Simulation summary

## Al2 La2 Y1 (Immm)
DFT (r2SCAN) results
La 5d PDOS per atom integrated over occupied states: 2.5
band center ε_5d − EF of occupied La states: -1.46 eV
La 4f PDOS per atom integrated over occupied states: 0.1
band center ε_4f − EF of occupied La states: -0.96 eV
Y 4d PDOS per atom integrated over occupied states: 1.8
band center ε_4d − EF of occupied Y states: -1.30 eV

## La1 Pd2 Zn2 (C2/m)
DFT (r2SCAN) results
Zn 3d PDOS per atom integrated over occupied states: 10
band center ε_3d − EF of occupied Zn states: -7.36 eV

## cobalt orthotellurate (Co3TeO6) (C2/c)
r²SCAN+U results
Co 3d PDOS per atom integrated over occupied states: 7.2
VBM-referenced center of mass of the occupied Co 3d partial DOS: -2.70 eV
Te 5s PDOS per atom integrated over occupied states: 0.7
VBM-referenced center of mass of the occupied Te 5s partial DOS: -10.50 eV
Te 5p PDOS per atom integrated over occupied states: 1.2
VBM-referenced center of mass of the occupied Te 5p partial DOS: -6.44 eV

## As3 La2 Ni4 Pd1 (P-4m2)
DFT (r2SCAN) results
La 5d PDOS per atom integrated over occupied states: 2.3
band center ε_5d − EF of occupied La states: -2.90 eV
La 4f PDOS per atom integrated over occupied states: 0.2
band center ε_4f − EF of occupied La states: -1.97 eV
Ni 3d PDOS per atom integrated over occupied states: 8.9
band center ε_3d − EF of occupied Ni states: -1.79 eV

## Li2TeS3 (P21/c)
DFT (r2SCAN) results
Te 5s PDOS per atom integrated over occupied states: 1.8
VBM-referenced center of mass of the occupied Te 5s partial DOS: -11.79 eV
Te 5p PDOS per atom integrated over occupied states: 3.1
S 3p PDOS per atom integrated over occupied states: 4.9
VBM-referenced center of mass of the occupied S 3p partial DOS: -2.15 eV

## ordered EuCd0.5Zn0.5 (P4/mmm)
DFT (r2SCAN) results
Eu 5d PDOS per atom integrated over occupied states: 2.0
band center ε_5d − EF of occupied Eu states: -1.71 eV
Eu 4f PDOS per atom integrated over occupied states: 6.9
band center ε_4f − EF of occupied Eu states: -0.44 eV
Cd 4d PDOS per atom integrated over occupied states: 9.9
band center ε_4d − EF of occupied Cd states: -8.95 eV

## BaLaAgTeS2 (Cmcm)
r²SCAN+rVV10 results
Ag 4d PDOS per atom integrated over occupied states: 9.8
VBM-referenced center of mass of the occupied Ag 4d partial DOS: -4.10 eV
Ba 5p PDOS per atom integrated over occupied states: 6.0
VBM-referenced center of mass of the occupied Ba 5p partial DOS: -13.13 eV
La 5d PDOS per atom integrated over occupied states: 1.8
La 4f PDOS per atom integrated over occupied states: 0.2

## Sc3NiPd2Al3 (P-62m)
DFT (r2SCAN) results
Al 3p PDOS per atom integrated over occupied states: 2.5
band center ε_3p − EF of occupied Al states: -2.86 eV

## La3Ni8Ga (R3m)
DFT (r2SCAN) results
La 5d PDOS per atom integrated over occupied states: 2.6
band center ε_5d − EF of occupied La states: -2.93 eV
La 4f PDOS per atom integrated over occupied states: 0.3
band center ε_4f − EF of occupied La states: -1.91 eV
Ni 3d PDOS per atom integrated over occupied states: 8.8
band center ε_3d − EF of occupied Ni states: -1.88 eV

## BaWTeO5F2 (P21/c)
DFT (r2SCAN) results
Ba 5p PDOS per atom integrated over occupied states: 5.9
VBM-referenced center of mass of the occupied Ba 5p partial DOS: -10.19 eV
W 5d PDOS per atom integrated over occupied states: 3.1
VBM-referenced center of mass of the occupied W 5d partial DOS: -4.15 eV
Te 5s PDOS per atom integrated over occupied states: 1.4
VBM-referenced center of mass of the occupied Te 5s partial DOS: -7.83 eV

## Ag1 Ge4 Pd3 Y2 (P-4m2)
DFT (r2SCAN) results
Y 4d PDOS per atom integrated over occupied states: 2.0
band center ε_4d − EF of occupied Y states: -2.38 eV
Pd 4d PDOS per atom integrated over occupied states: 9.2
band center ε_4d − EF of occupied Pd states: -3.81 eV
Ag 4d PDOS per atom integrated over occupied states: 9.7
band center ε_4d − EF of occupied Ag states: -5.46 eV

## Ir2 Pt1 Sc4 Zn1 (R-3m)
DFT (r2SCAN) results
Zn 3d PDOS per atom integrated over occupied states: 9.9
band center ε_3d − EF of occupied Zn states: -7.67 eV

## In4 Pd5 Sc1 (P4/mmm)
DFT (r2SCAN) results
Sc 3d PDOS per atom integrated over occupied states: 1.7
band center ε_3d − EF of occupied Sc states: -2.52 eV
Pd 4d PDOS per atom integrated over occupied states: 9.4
band center ε_4d − EF of occupied Pd states: -3.37 eV
In 5s PDOS per atom integrated over occupied states: 1.0
band center ε_5s − EF of occupied In states: -6.61 eV

## Ag6 In1 Zn6 (P6/mmm)
DFT (r2SCAN) results
In 5p PDOS per atom integrated over occupied states: 2.8
band center ε_5p − EF of occupied In states: -3.29 eV

## Au1 Sn1 Te3 Y1 (P21/m)
r²SCAN+rVV10 results
Y 4d PDOS per atom integrated over occupied states: 2.0
Au 5d PDOS per atom integrated over occupied states: 9.7
VBM-referenced center of mass of the occupied Au 5d partial DOS: -4.25 eV
Sn 5s PDOS per atom integrated over occupied states: 1.9
VBM-referenced center of mass of the occupied Sn 5s partial DOS: -6.20 eV
Sn 5p PDOS per atom integrated over occupied states: 1.8

## Al2 Mn1 Ti5 (I4/mmm)
DFT (r2SCAN) results
Ti 3d PDOS per atom integrated over occupied states: 3.0
band center ε_3d − EF of occupied Ti states: -1.56 eV
Mn 3d PDOS per atom integrated over occupied states: 5.8
band center ε_3d − EF of occupied Mn states: -1.87 eV
Al 3p PDOS per atom integrated over occupied states: 2.6
band center ε_3p − EF of occupied Al states: -2.74 eV

## Fe1 Ge1 Mn1 Ru1 (F-43m)
DFT (r2SCAN) results
Ge 4s PDOS per atom integrated over occupied states: 1.4
band center ε_4s − EF of occupied Ge states: -10.05 eV
Ge 4p PDOS per atom integrated over occupied states: 3.1
band center ε_4p − EF of occupied Ge states: -4.56 eV

## C8H16LiNO (P-1)
r²SCAN+rVV10 results
H 1s PDOS per atom integrated over occupied states: 0.6
VBM-referenced center of mass of the occupied H 1s partial DOS: -6.59 eV

## C2 Sc3 Se2 Ti1 (P3m1)
DFT (r2SCAN) results
Sc 3d PDOS per atom integrated over occupied states: 1.8
Ti 3d PDOS per atom integrated over occupied states: 2.7
band center ε_3d − EF of occupied Ti states: -2.92 eV
C 2p PDOS per atom integrated over occupied states: 3.5
band center ε_2p − EF of occupied C states: -2.47 eV
Se 4p PDOS per atom integrated over occupied states: 4.7

## C32H22Cl2N2O4Pd (P-1)
r²SCAN+rVV10 results
C 2p PDOS per atom integrated over occupied states: 2.7
VBM-referenced center of mass of the occupied C 2p partial DOS: -5.06 eV
O 2p PDOS per atom integrated over occupied states: 4.5
VBM-referenced center of mass of the occupied O 2p partial DOS: -4.79 eV
Cl 3p PDOS per atom integrated over occupied states: 5.6
VBM-referenced center of mass of the occupied Cl 3p partial DOS: -1.63 eV

## Fe1 Hf1 O12 S3 (Cc)
r²SCAN+U results
Fe 3d PDOS per atom integrated over occupied states: 6.1
VBM-referenced center of mass of the occupied Fe 3d partial DOS: -3.29 eV
Hf 5d PDOS per atom integrated over occupied states: 1.6
VBM-referenced center of mass of the occupied Hf 5d partial DOS: -6.67 eV
S 3p PDOS per atom integrated over occupied states: 1.2
VBM-referenced center of mass of the occupied S 3p partial DOS: -8.43 eV

## Ba2 Sb3 Zn2 (C2/m)
r²SCAN+rVV10 results
Sb 5p PDOS per atom integrated over occupied states: 4.6
band center ε_5p − EF of occupied Sb states: -2.42 eV

## Mn3 W1 Zr2 (R-3m)
DFT (r2SCAN) results
Zr 4d PDOS per atom integrated over occupied states: 3.1
band center ε_4d − EF of occupied Zr states: -1.85 eV
W 5d PDOS per atom integrated over occupied states: 5.1
band center ε_5d − EF of occupied W states: -2.48 eV
Mn 3d PDOS per atom integrated over occupied states: 5.8
band center ε_3d − EF of occupied Mn states: -1.96 eV

## C13H11ClN2O2 (P-1)
r²SCAN+rVV10 results
C 2p PDOS per atom integrated over occupied states: 2.8
VBM-referenced center of mass of the occupied C 2p partial DOS: -5.04 eV
H 1s PDOS per atom integrated over occupied states: 0.7
VBM-referenced center of mass of the occupied H 1s partial DOS: -6.08 eV
O 2p PDOS per atom integrated over occupied states: 4.3
VBM-referenced center of mass of the occupied O 2p partial DOS: -4.07 eV